First-principles data

YGe2 (I41/amd, #141) | GGA-PBEsol | bulk elastic modulus 78 GPa
Cd3Ge2Te3Se2 (R3m, #160) | r²SCAN+rVV10 | bulk elastic modulus 46 GPa
Cs4Pd (Im-3m, #229) | r²SCAN+rVV10 | bulk elastic modulus 6 GPa
Ba2ZnGa7 (P-4m2) | r²SCAN | bulk elastic modulus 54 GPa
ScMo2B4P (P-6m2, #187) | r²SCAN | bulk elastic modulus 246 GPa
MgZr4N6 (C2/m, #12) | r²SCAN | bulk elastic modulus 189 GPa
CaAlSi (Pnma) | r²SCAN | bulk elastic modulus 53 GPa
V7SbO20 (P1, #1) | r²SCAN+rVV10 | bulk elastic modulus 135 GPa
In3SnO6 (Ia-3, #206) | r²SCAN | bulk elastic modulus 158 GPa
CuAuAl2O4 (P-6m2, #187) | r²SCAN+U | bulk elastic modulus 191 GPa
BaSr5O6 (C2/m, #12) | r²SCAN | bulk elastic modulus 89 GPa
Lu2S3 (R-3c) | r²SCAN+rVV10 | bulk elastic modulus 84 GPa